| Formula | Symmetry | System | Theory | Remark | Result |
|---|---|---|---|---|---|
| InF3(01-12) | - | reaction In* + 3 F* + 3 H(Me2amd)(g) → In vacancy + In(Me2amd)3(g) + 3 HF(g) (Me2amd = N,N'-dimethylacetamidinate) at a top In atom (originally bonded to 6 F), 1.17 nm² cell | HSE06-D3(BJ)//r2SCAN+rVV10 | r2SCAN+rVV10 missed its lab check on which materials etch | overall reaction energy, normalized per atom removed 4.15 eV |
| Al(CH3)I(ads) on Mo(111) | - | - | rev-vdW-DF2 | this method missed its lab check; some starts fell apart, so it may be short-lived | formation energy w.r.t. Al(s) + CH4(g) + HI(g) + H2(g) -3.24 eV |
| InGaZnO4 (amorphous, low density, 5.24 g/cm³) | - | In atom (bonded to 6 O; 3.52 Å from the defect) at an O vacancy (charge 0; the missing O was bonded to 1 In, 1 Ga and 1 Zn; nearest metals Ga at 1.4 Å, Zn at 1.8 Å, In at 2.2 Å, Zn at 3.0 Å and In at 3.5 Å) | r2SCAN meta-GGA | such values missed their lab check, which had only other elements; a learned potential made the glass; the sign means little, as η is near 1 | QCC C_Q for In-115 186 MHz; electric field gradient asymmetry parameter 0.97 |
| solid ZrBr4 | - | molecular crystal, space group Pa-3, 8 formula units per primitive cell, hypothetical packing copied from the Ti analogue | rev-vdW-DF2 | this method missed its lab check on differences between like compounds; the real compound may be bridged, and far less volatile | zero-point energy change on sublimation -1.2 kJ mol⁻¹ |
| intermediate of the gas-phase ligand exchange Rh(acac)(cod) + BH3 → RhH(cod) + BH2OC(CH3)(CHC(CH3)(O)) | - | singlet, with both the old and the new bonds; acac: acetylacetonate, cod: 1,5-cyclooctadiene | PBE0-D3(BJ)//ωB97X-D3(BJ) | not checked against measurements | enthalpy relative to the separated reactants at 298 K -94.2 kJ mol⁻¹ |
| interstitial F at the metastable form of the coincidence interface of Al-terminated θ-CuAl2(001) with N-terminated WC-type TaN(0001) | - | one solute atom per 1.08 nm², with TaN strained 0.1% and -3.7% to fit a 3:15 surface-cell match at 15° rotation | RPBE | the same calculation in r2SCAN missed its lab check; an idealized interface, with no sites tried inside the TaN; the clean interface may be only metastable; a lower structure may exist; the fracture surfaces are metastable; a lower, rearranged form on a fracture surface isn't counted; the conductor would break within itself first | effect of solute on work of separation, per solute atom, Rice-Wang (positive = cohesion-enhancing, negative = embrittling), CuAl2-side fracture surface carrying the solute -0.67 eV |
| gaseous Ge(O)Me2 | - | name: dimethyloxogermanium | ωB97X-D3(BJ) | - | zero-point energy 2.066 eV |
| gas-phase reaction Ti(SiMe3)(OMe)3 → Ti(OMe)3 + SiMe3 | - | - | r2SCAN-D4//PBE0-D3(BJ) | not checked against measurements | BDE_298 195.7 kJ mol⁻¹ |
| amorphous SiO2 with 4.1 OH per 100 Å² of surface | - | MoOF4 adsorbed on a full inhibitor layer of bis(dimethylamino)dimethylsilane (bound by SiMe2(NMe2)2 + H* → SiC4H12N* + C2H7N; 2.1 per nm²), 1.45 nm² supercell, gas pressure 10 Pa | transition-state theory on HSE06-D3(BJ)//r2SCAN+rVV10 | not checked against measurements; one patch of a glass that a learned potential made; the slab has a lower form; with estimated vibrations | log10 of the equilibrium fractional coverage of the molecular (non-dissociated) precursor state at 400 °C, ignoring its reactions -6.8 |
| zinc-blende SiC | - | As substituting for C (AsC), q = +1, without phonon-carrier scattering | r2SCAN + T-matrix and Boltzmann transport | this method missed its lab check on dopants that give free carriers; the defect's scattering is probably a little low; may not be converged in the phonon mesh | n_defect for a 10% reduction in κL at 300 K 2.9e+18 per cm³; n_defect for a 50% reduction in κL at 300 K 7e+19 per cm³ |
| a free-standing (010) film of 4 cation layers cut from polar orthorhombic (Pca21) HfO2 | - | polar axis c, in-plane lattice relaxed, with areas as cut, bare | HSE06 on r2SCAN+rVV10 geometries | not checked against measurements | specific surface energy (mean of both faces) 1.88 J m⁻²; E_rel (reference: bulk monoclinic P21/c) 844.0 meV per cation; total energy of the corresponding bulk phase relative to the bulk m-phase (P21/c) 72.4 meV per cation; absolute difference in E_vac between the top and bottom surfaces 0.00 eV |
| zinc blende GaN co-doped with 8.33% Zn and 4.17% Ta on the cation sites | - | fully relaxed, single Ga42Zn4Ta2N48 SQS | r2SCAN meta-GGA | not checked against measurements | relative energy (wurtzite phase = 0) 47.8 meV per formula unit |
| a-Al2O3 functionalized with OH at 7.2 groups/nm² | - | surface O atom (bonded to H and Al, and to Mg of the adsorbate; 0.2 Å below the adsorbate-free surface's top heavy atom) beside intact adsorbed MgCp2, adsorbed at a surface density of 0.90 × 10¹⁴ per cm² | PBEsol ΔSCF on r2SCAN+rVV10 geometries | its lab check passed, but had no case like this; one small patch, and a learned potential made the glass; the surface is metastable, as it has a lower form; partly dissociated, with a bond stretched by over 18%; a bond of the surface opens | O 1s core-electron binding energy (CEBE) from the adsorbate-free substrate's vacuum level on a scale anchored to one measured line 536.77 eV; XPS chemical shift of O 1s from the substrate component 0.73 eV |
| TaC | Fm-3m | randomly placed Al atoms on Ta sites, 2.9 per 100 lattice sites, or 6% of the Ta sites | DFT (PBEsol) | - | RMS atomic displacement from lattice sites 0.02 Å; largest principal strain against the perfect crystal at equal volume (in any cell, uncertain by up to 2 points) 0.1 % |
| BiPd | P6_3/mmc, hexagonal | - | DFT (PBEsol) | not checked against measurements | a-axis ρ₀λ figure of merit in the constant-mean-free-path approximation 9.27 ×10⁻¹⁶ Ω m²; resistivity–mean free path product for transport along c, constant-λ approximation 11.1 ×10⁻¹⁶ Ω m²; direction-averaged ρ₀λ product (constant mean free path approximation) 9.81 ×10⁻¹⁶ Ω m² |
| lutetium-doped wurtzite Al0.83Sc0.17N (2.08% of cation sites) | - | fully relaxed, single Al39Sc8LuN48 SQS | r2SCAN+rVV10 | - | volume per cation site 22.11 Å3; c/a 1.573; mean wurtzite internal parameter u 0.3868 |
| an N dangling bond (backed by three Ga) near the interface of Si3N4 on the polar faces of GaN | - | 0.8 Å into the GaN from interface 2, the N face, (000-1), of GaN against Si3N4, total charge 0, reaction: N• + H2 → N-H + H | HISS + transition-state theory with a kT/h prefactor | one path at one site in one model; the released atom ends up bonded, not free; the reactants have a lower arrangement; not checked against measurements | lg(kf/s⁻¹), ZPE-corrected, at 125 °C 9.8; lg(kf/s⁻¹), ZPE-corrected, at 400 °C 11.3 |
| an O vacancy near the interface of amorphous Al2O3 on amorphous InGaZnO4 | - | 2.0 Å into the amorphous Al2O3 from interface 1, at a site bonded to 2 Al + 1 In, Fermi level at the VBM of amorphous InGaZnO4, against O2 molecules | HISS | one site in one model; not checked against measurements | formation energy for a defect charge of +1 2.25 eV; formation energy for a defect charge of 0 5.17 eV |
| SrSi2 | P4332 | r2SCAN structure | r2SCAN+SOC + Boltzmann transport with a constant relaxation time | the same calculation in r2SCAN missed its lab check on Hall coefficients for a constant mean free path; its Fermi surface is small, so slight doping could change this greatly; it has a gap, or nearly one, in some functional, so may be no metal | initial slope dρ_H/dB of the ordinary Hall resistivity at 295 K (negative if electron-like) 543 ×10⁻¹⁰ m³/C |
| clean Al(111) | - | Hf atom (bonded to 4 N, and to 2 Al of the surface) of intact adsorbed Hf(NMe2)4, adsorbed at a surface density of 0.91 × 10¹⁴ per cm² | r2SCAN on r2SCAN+rVV10 geometries | - | ground-state QTAIM charge of Hf 2.16 e; Hf Bader charge (core-hole state, incl. hole charge) 1.75 e; adsorbate's uptake of Bader electrons in response to core ionisation (overstates the charge transfer) 1.15 |
| SiBr3CH3 on a tetragonal MoSi2(110) surface terminated by both Mo and Si atoms | - | - | detailed balance with unit sticking on r2SCAN+rVV10//rev-vdW-DF2 | the same calculation in rev-vdW-DF2 missed its lab check on binding energies | log10 of the thermal desorption rate constant k_des in s⁻¹ at 200 °C -5.4; log10 of the thermal desorption rate constant k_des in s⁻¹ at 300 °C -1.5; log10 of the thermal desorption rate constant k_des in s⁻¹ at 400 °C 1.2 |
| an As dangling bond (backed by one Al, one Ga and one In) near the interface of Al2O3 on As-terminated In0.5Ga0.5As(001) | - | 1.0 Å into the In0.5Ga0.5As from interface 2, the lower As-terminated (001) face of In0.5Ga0.5As against Al2O3, total charge 0, reaction: As-H + H2O → As-OH + H2 | HSE06 hybrid DFT | one path at one site in one model; an end point may not be fully relaxed; more than one step, with one saddle converged; not checked against measurements | transition-state energy ETS referenced to the isolated neutral passivated dangling bond and H2O(g) 1.24 eV |
| clean TiN(100) | - | reaction Ru(PhEt)(Et-chd) → Ru(PhEt)* + Et-chd* (Ru(PhEt)(Et-chd) = (1-ethyl-1,4-cyclohexadiene)(ethylbenzene)ruthenium) at a full inhibitor layer of bis(dimethylamino)dimethylsilane (bound by SiMe2(NMe2)2 → SiC4H12N* + C2H6N*; 1.1 per nm²), 1.78 nm² supercell, gas pressure 10 Pa | transition-state theory on r2SCAN+rVV10 | not checked against measurements; a by-product's leaving isn't counted; a spectator ligand has slipped on or left its metal; a structure isn't fully relaxed; from a constrained structure, not a true saddle; its electronic state is in doubt; with estimated vibrations | lg(r_net / s⁻¹) per site, competing pathways excluded, T = 150 °C -24.5; lg(r_net / s⁻¹) per site, competing pathways excluded, T = 250 °C -20.1; lg(r_net / s⁻¹) per site, competing pathways excluded, T = 350 °C -17.0 |
| ZrHfO4 | Pc, monoclinic | Mg-H pair (Mg_Hf–H_i), ferroelectric orthorhombic phase with alternating (001) planes of Hf and Zr, q = -1 | r2SCAN meta-GGA | such values missed their lab check | initial-state O 1s core-level shift ΔEB with respect to the perfect crystal for the atom at 3.0 Å from the defect centre -0.49 eV; initial-state O 1s core-level shift ΔEB with respect to the perfect crystal for the atom at 3.1 Å from the defect centre -0.04 eV; initial-state O 1s core-level shift ΔEB with respect to the perfect crystal for the atom at 3.3 Å from the defect centre -0.11 eV; initial-state O 1s core-level binding-energy shift relative to the perfect crystal (single atom 3.7 Å from the defect center, lower value of the 2 inequivalent sites at that distance) -0.14 eV; initial-state O 1s core-level binding energy shift relative to the pristine crystal for an atom 3.7 Å from the defect center (higher value of 2 inequivalent site types at that distance) -0.06 eV |